Calculated properties

We ran r2SCAN meta-GGA on an O vacancy with 2 F atoms added near the interface between orthorhombic Hf$_{0.5}$Zr$_{0.5}$O$_{2}$(100) and amorphous Al$_{2}$O$_{3}$ (distance from interface 1 into the amorphous Al$_{2}$O$_{3}$: 0.7 Å) (remark: one site in one model; not checked against measurements) and found that its binding energy (positive if bound) relative to 2 separate atoms of interstitial F 4.5 Å into the amorphous Al2O3 (Fermi level at the CBM of orthorhombic Hf0.5Zr0.5O2) is 2.32 eV.